At the r2SCAN+D4 level, Br2ClHNa4 [P2/m] shows an effective mass of electrons of 0.58 m0.

According to optB88-vdW, Sb2SeZn [R3m] has a mean atomic volume of 29.6 Å³/atom.